Computed values

Q: What does B3LYP-D4/C-PCM with no outer waters give for [TeO2(C2H4NO2)2(OH)]- in aqueous media (distorted octahedral, singlet, ligand bound by 2 amine N and 1 carboxyl O; ligand, in any protonation state: glycinate)?
A: The Te–O_carboxyl bond distance is 2.148 angstrom, the r_min(Te–N_amine) is 2.258 angstrom, the longest Te–N(amine) bond length is 2.286 angstrom, the Te–O(oxo) bond distance is 1.851 angstrom and the Te–OH distance is 1.994 angstrom.